Calculations on Ag5Se2S (Imm2) with r²SCAN yield a bulk modulus of 48 GPa.
Calculations on K2PrI5 (Pnma) with r2SCAN+rVV10 yield a minimum Pr–I interatomic distance of 3.19 angstrom and a minimum K–I interatomic distance of 3.55 angstrom.
Calculations on CrFe2Pt9 (P4/mmm) with r²SCAN yield an average Bader volume per Cr atom of 9.6 Å³, an average Bader volume per Fe atom of 9.5 Å³ and an average Bader volume per Pt atom of 16.5 Å³.
With r2SCAN+rVV10, we obtain for CaGa2Te4 (I-4) a number of 4s electrons per gallium atom in filled states of 1.1, a normalized first moment of the occupied Ga 4s projected density of states about the VBM of -6.61 eV, a number of 4p electrons per gallium atom in filled states of 1.9, a number of 5s electrons per tellurium atom in filled states of 1.7, a normalized first moment of the occupied Te 5s projected density of states about the VBM of -10.36 eV and a number of 5p electrons per tellurium atom in filled states of 4.5.
Calculations on Y6AuSe3S2 (C2/m) with r²SCAN (remark: metallic, and in good metals electrons carry most of the heat) yield a bulk-to-shear modulus ratio of 1.69, a longitudinal wave velocity of 4.77 km s⁻¹, a transverse wave speed cT of 2.74 km s⁻¹, a Debye sound velocity vD of 3.05 km s⁻¹, a Debye characteristic temperature of 317 K and a minimum lattice thermal conductivity κ_min of 0.70 W/m·K.
Calculations on Ag5Ba6Ga (Immm, No. 71) with r²SCAN yield a reflectance dip wavelength of 620 nm and a reflectance at the dip of 28 %.
Calculations on the 151Eu Mössbauer spectrum of AsCEu2O7 (P-1, No. 2) with r²SCAN yield a mean isomer shift δ with respect to EuF3 of -6.6 mm/s.
With HSE, we obtain for CsAtBr4 (C2/c) a calculated minimum vertical gap between the valence and conduction bands of 2.87 eV, a calculated energy gap including spin-orbit interaction of 2.62 eV and a calculated lowest direct bandgap including spin-orbit interaction of 2.62 eV.
Calculations on NpO6Rb2Y2 (C2/m, No. 12) with r²SCAN yield a minimum Np–O interatomic distance of 2.23 angstrom, a minimum Y–O interatomic distance of 2.27 angstrom and a minimum Rb–O interatomic distance of 2.98 angstrom.
With r²SCAN, we obtain for ErHoO2S (P3m1, No. 156) an electron band mass of 0.67 m0.
Calculations on EuMo6S8 (R-3, No. 148) with r²SCAN yield a Mo quadrupolar coupling constant CQ (absolute value) of 1.72 MHz and a highest pure quadrupole resonance frequency of molybdenum of 0.468 MHz.
Calculations on K3SnTe3 (P21/c, No. 14) with r2SCAN+rVV10 yield a ΔHf of -0.99 eV atom⁻¹.
Calculations on MnO9Sr3Ta2 (P-3m1, No. 164) with r2SCAN+U yield a Mn-site μ_spin magnitude (incl. SOC) of 4.16 Bohr magnetons.
With r2SCAN+rVV10, we obtain for Ca3La2P6U (C2/m, No. 12) an electron effective mass mn* (density of states) of 9.2 m0, an effective density of states in the conduction band at 300 K of 7e+20 per cm³, an energy difference between the first and second conduction bands of 0.12 eV, an effective hole mass of 1.1 m0, a valence-band density-of-states effective mass of 1.8 m0 and an effective valence band density of states (300 K) of 6.1e+19 per cm³.
Calculations on BaMgZnGe2 (I-4m2) with r²SCAN yield a density of states at the Fermi level of 0.16 per eV per atom.
With r²SCAN, we obtain for Ir8Rh2V (C2/m, No. 12) a ρλ product along the least favorable axis of 8.38 ×10⁻¹⁶ Ω m².
Calculations on La2Ir2Ag (Immm) with r²SCAN yield a reflectance dip wavelength of 580 nm and a reflectance at the dip of 45 %.
With r²SCAN, we obtain for Co8MgZr3 (R3m, No. 160) a local magnetic moment on Mg of -0.06 Bohr magnetons.
Calculations on La2CuSi3 (Fmmm) with r²SCAN yield a number of 3p electrons per silicon atom in filled states of 2.9 and a centroid of the occupied Si 3p PDOS (EF = 0) of -3.14 eV.
With r2SCAN+rVV10, we obtain for NpSn2Te6Tl3 (C2/m, No. 12) a ΔHf of -0.51 eV atom⁻¹.
Calculations on Mg8NiSn2 (Immm, No. 71) with r²SCAN yield a free-carrier plasma energy without interband screening of 4.14 eV, a lowest bare plasma energy over all polarisations of 3.60 eV, a first (lowest) plasmon energy of 12.20 eV, a plasmonic figure of merit −ε′/ε″ at 633 nm of 0.19, a solar absorptance at zero transmittance of 34 % and a daylight transmission at 10 nm thickness of 10 %.
With r²SCAN, we obtain for Al4Ge2Y3 (C2/m, No. 12) an EFG Vzz (Ge) of -1.78 ×10²¹ V/m², an EFG asymmetry parameter η at the Ge site of 0.23, a Ge quadrupolar coupling constant CQ (absolute value) of 8.44 MHz and a highest pure quadrupole resonance frequency of germanium of 1.40 MHz.
Calculations on Rb3PrBi2Se6 (C2/m) with HSE (remark: 4f levels left out) yield a calculated minimum vertical gap between the valence and conduction bands of 2.62 eV.
Calculations on Ca4Si3O9(OH)2 (Ama2) with r²SCAN yield a minimum H–O interatomic distance of 0.96 angstrom, a minimum Si–O interatomic distance of 1.59 angstrom and a minimum Ca–O interatomic distance of 2.25 angstrom.